W5TiN6 (P3m1); PBEsol (remark: without LO-TO splitting); highest Γ-point phonon frequency 755 cm^-1
Sn$_{3}$TeSe$_{5}$ (R3), on the lattice of Pt3TeSe5; r²SCAN+D3(BJ) (remark: without LO-TO splitting); highest Γ-point phonon frequency 247 cm^-1
CsK$_{2}$AsO$_{4}$ (I$\bar{4}$2m); LDA (remark: without LO-TO splitting); highest Γ-point phonon frequency 756 cm^-1
monoclinic ZrMo$_{2}$O$_{8}$ (C2/c), -2.25% uniaxial strain along [001]; PBEsol (remark: without LO-TO splitting); highest Γ-point phonon frequency 1001 cm^-1
SrZrSi$_{2}$O$_{7}$ (C2); r²SCAN (remark: without LO-TO splitting); highest Γ-point phonon frequency 979 cm^-1
CsNa$_{2}$P (Pmmn); r²SCAN (remark: without LO-TO splitting); highest Γ-point phonon frequency 233 cm^-1
Si$_{5}$C (P3m1), at 2 GPa; MEAM (force field) (remark: without LO-TO splitting); highest Γ-point phonon frequency 836 cm^-1
KAgPtF6 (P312), on the lattice of RbAgPtF6; PBEsol (remark: without LO-TO splitting); highest Γ-point phonon frequency 557 cm^-1
K$_{3}$Li$_{3}$P$_{2}$ (R$\bar{3}$m); PBEsol (remark: without LO-TO splitting); highest Γ-point phonon frequency 556 cm^-1
Cd$_{2}$Hg$_{2}$ZnS$_{5}$ (I$\bar{4}$m2), -1% biaxial strain in the (001) plane; PET-OMat-S (machine-learned potential) (remark: without LO-TO splitting); highest Γ-point phonon frequency 281 cm^-1
ZrAuCu (P-6m2); EAM (force field) (remark: without LO-TO splitting); highest Γ-point phonon frequency 167 cm^-1
ZnRhF$_{6}$ (R$\bar{3}$); r²SCAN (remark: without LO-TO splitting); highest Γ-point phonon frequency 613 cm^-1